Simulation summary

Ba$_{2}$PdCuP$_{2}$ (P-6m2), neutral O interstitial, calculated in a cell of 24 atoms by N12 → DOS within ~0.4 eV of E$_{F}$ 0.256 states/eV per atom
Ag2HgI4 (I-4), neutral Hg vacancy, 35-atom cell, from the pure elements by r2SCAN+D3(BJ) (remark: doubtful: it includes the strain energy of another functional's geometry) → defect formation enthalpy ΔH$_{f}$ 2.2 eV
Fe2PdNi (I4/mmm) by PBEsol+DMFT → largest screened d-shell local moment in the paramagnetic phase 2.432 μB, largest instantaneous d-shell magnetic moment 2.699 μB
Mg$_{3}$ZrAu$_{2}$ (Pmc2$_{1}$), neutral vacant Mg site (next to 5 Au and 8 Mg), calculated in a cell of 24 atoms by hybrid DFT (HSE06) → DOS within ~0.4 eV of E$_{F}$ 0.426 states/eV per atom
AgCd2GaS4 (Pmn21), Ni substituting for Ga, 1 in 4 by hybrid DFT (HSE06) → substitutional energy 2.0 eV
Ta$_{8}$Rh$_{2}$GaSn (P422) by optB88-vdW → DOS within ~0.4 eV of E$_{F}$ 0.880 states/eV per atom
AgAuAl (Fmm2) by WC (remark: doubtful: it includes the strain energy of another functional's geometry) → alloy formation enthalpy from the I4/mmm parent compounds Au$_{2}$Al and Ag$_{2}$Al -24.20 meV per atom
BaIr (R-3m), (11-20) facet, film thickness 8.7 Å by DFT-PBEsol → spin polarization ratio near the Fermi energy -1.83 %, max. atomic spin moment m$_{s}$ 0.038 μB